DFT results

| formula | space group | case | functional | remark | result |
|---|---|---|---|---|---|
| LaY2Li3 | P4/mmm | - | PET-OMat-S (machine-learned potential) | - | cell volume per atom 27.0 A^3/atom |
| Ca1 Li1 Sb1 | #62 | nickel-on-lithium substitution, substituted fraction x = 1/8 | HSE12s | doubtful | theoretical max. energy gap near E_F 0.838 eV; total spin moment per cell 1 μB |
| As1 In3 P2 | #6 | - | GGA-PBEsol | - | arithmetic mean of the Voigt and Reuss shear moduli 30.32 GPa; VRH Young's modulus 78.41 GPa; VRH Poisson's ratio 0.293; Vickers hardness (empirical model) 4.578 GPa |
| Zn2NI | Pnma | (100) surface, 9.5 Å film | HSE06 | - | electron affinity (EA) 4.12 eV |
| NaLiTe | Pnma | (010) surface, 4.6 Å film | HSE06 | - | theoretical smallest direct gap 2.749 eV |
| LiCaCl3 | R3c | neutral Ca vacancy, 40-atom cell | r²SCAN | - | mean outward displacement of first-shell atoms from the defect site 0.090 Å; maximum change in position of a host atom 0.659 Å |
| Fe1 Mn1 Si2 | #225 | copper-on-manganese substitution, substituted fraction x = 1/8 | SevenNet-l3i5 (machine-learned potential) | - | substitutional energy 1.40 eV |
| Cu3 Ge1 | #139 | - | r²SCAN | - | formation energy 0.04 eV/atom |
| CoNiGe | P-62m | (10-10) surface, 11.4 Å film | HSE06 | - | electron work function 4.57 eV |
| Co1 Ga1 Zr4 | #124 | (101) surface plane, d_slab = 6.2 Å | GGA-PBEsol | - | electron work function 3.74 eV |
| ScHfTe4 | P2/m | - | LDA | - | near-Fermi-level density of states (DOS, window half-width ≈ 0.2 eV) 0.368 states/eV per atom |
| Mg1 P1 Se3 | #148 | 2D sheet, 2-layer-thick film | r2SCAN+D3(BJ) | - | valence band maximum below the vacuum level 6.25 eV |
| B1 Ca2 Ir1 | #160 | carbon-on-boron substitution, substituted fraction x = 1/13 | GGA-PBEsol | - | substitutional energy 1.35 eV |
| Cr2 Fe1 Te4 | #12 | bismuth-on-tellurium substitution (5-fold site), substituted fraction x = 1/16 | GGA-PBEsol | doubtful | substitutional energy 0.74 eV |
| K2 O6 Ta1 Zr1 | #225 | neutral zirconium self-interstitial, supercell size: 40 atoms, reference: pure elements | r²SCAN | - | formation energy -8.78 eV |
| Mg5In6Ga | Immm | Cd substituting for Mg (site 3 of 3), 10% Cd | r²SCAN | - | unit-cell edge length a 4.540 Å; cell parameter along the b axis 8.884 Å; c 13.49 Å; average distance from the dopant site to its 12 nearest neighbors 3.189 Å; relative change in volume per atom 0.362 % |
| Al5 As1 P2 Sb2 | #44 | - | B3PW91 | - | theoretical max. energy gap near E_F 1.815 eV; theoretical highest occupied to lowest unoccupied eigenvalue gap 1.815 eV |
| Al3 Pd1 Zr2 | #194 | - | r²SCAN | - | unit-cell edge length a 5.354 Å; c 8.351 Å |
| Ag3 Au1 Bi4 Cs8 | #12 | - | PET-OMAD-S (machine-learned potential) | - | formation energy -0.34 eV/atom |
| Al11 Fe1 La1 | #2 | neutral lanthanum self-interstitial, 26-atom host supercell | GGA-PBEsol | - | near-Fermi-level density of states (DOS, window half-width ≈ 0.4 eV) 0.517 states/eV per atom |
| GeSbTe | Pnna | sheet, 2 layers | HSE06+D3(BJ) | - | valence band maximum below the vacuum level 5.41 eV |
| Co1 Fe1 Pt1 | #107 | (100) surface plane, d_slab = 4.0 Å | MS0 | doubtful: it includes the strain energy of another functional's geometry | surface energy γ 2.26 J m⁻² |
| chalcopyrite CuGaSe2 | - | (110) surface plane, d_slab = 4.0 Å | GGA-PBEsol | - | surface energy γ 0.37 J m⁻² |
| Pt1 Rh5 | #123 | (110) surface plane, d_slab = 7.6 Å | vdW-DF-cx | - | electron work function 5.11 eV |
| Ga3 Y4 Zn1 | #44 | (100) surface plane, d_slab = 7.9 Å | r²SCAN | - | theoretical bandgap energy 0.00 eV |
| Ge11Si | P31m | neutral Ge vacancy (site 2 of 5), 72-atom cell, Ge-rich | AM05 | doubtful: it includes the strain energy of another functional's geometry | formation energy 2.06 eV |
| CoPt2Ni4 | - | (100) film, about 8 Å thick (on the ordered crystal's own axes), with Pd for the outermost Pt | HSE06 | - | theoretical bandgap energy 0.00 eV |
| Ge2 Si3 Sn3 | #156 | neutral missing germanium atom (next to 4 Si), 32-atom host supercell | r²SCAN | doubtful: the cell's symmetry or starting geometry may have kept it from a lower structure | mean outward displacement of first-shell atoms from the defect site -0.627 Å; maximum change in position of a host atom 2.190 Å |
| Mn1 Ni2 | #141 | (001) surface plane, d_slab = 10.8 Å | r²SCAN | - | near-Fermi-level density of states (DOS, window half-width ≈ 0.2 eV) 0.668 states/eV per atom; degree of spin polarisation around E_F -54.50 %; largest on-site spin moment 3.959 μB |
| Co2Al3 | I4/mmm | neutral Al vacancy (next to 9 Al and 5 Co), 25-atom cell, Al-rich | PET-OMat-S (machine-learned potential) | - | formation energy 1.50 eV |
| Ag1 As1 Sn1 Te3 | #11 | - | optB88-vdW | - | theoretical max. energy gap near E_F 0.479 eV; theoretical highest occupied to lowest unoccupied eigenvalue gap 0.479 eV |
| Mn1 Nb4 Ta3 | #123 | (110) surface plane, d_slab = 4.5 Å | HISS | doubtful: the cells may be in different spin or electronic states, so their differences needn't come from the stated change | electron work function 4.60 eV |